DFT results

Ni3Au [I4/mmm], Li substituting for Ni (site 1 of 2), 16.7% Li; HSE06 hybrid DFT (remark: doubtful: the cell isn't fully relaxed); DOS near EF (about ±0.4 eV) 0.237 states/eV per atom; spin polarization around the Fermi energy -4.75 %; total spin moment ms of the cell 4.894 μB; highest spin moment of any atom 1.028 μB
hafnium nitride (Hf₄N₅) [I4/m], neutral V(N) (5-fold site), 36-atom cell; HSE06 hybrid DFT; DOS near EF (about ±0.4 eV) 0.171 states/eV per atom
TiNb₂Cu intermetallic [P4mm], neutral Hᵢ, 32-atom cell; DFT-LDA; DOS near EF (about ±0.4 eV) 1.001 states/eV per atom
NbW₃Se₄Te₄ [Pm]; OFR2; DOS near EF (about ±0.4 eV) 0.374 states/eV per atom